First-principles data

Calculations on a free-standing ZrO2 slab (parent phase: monoclinic P21/c, orientation: (111), cation layers: 3) (O → 2 F substitution, 4 per 49 Å² on each side) with r²SCAN on r²SCAN+rVV10 geometries (remark: not checked against measurements) yield a surface formation energy (mean of both faces, relative to the crystal and free HF and H2O at 0 K) of -0.94 J/m2, a ΔE vs. bulk m-phase (P21/c) and free HF and H2O at 0 K of -484.6 meV per cation, a ΔE per O → 2 F exchange vs. the bare slab (HF in, H2O out, negative if favorable) of -1.747 eV and an absolute value of the vacuum-level discontinuity across the film of 0.00 eV.